DFT results

* monoclinic Ga₂₄TiGe₅O₄₈ (P2/m): r2SCANh formation energy from the elements -2.10 eV/atom
* monoclinic Cu₈MnSn₃Se₄S₈ (Cm): r²SCAN (remark: the magnetic order is undecided) total magnetic moment per atom 0.14 μ_B/atom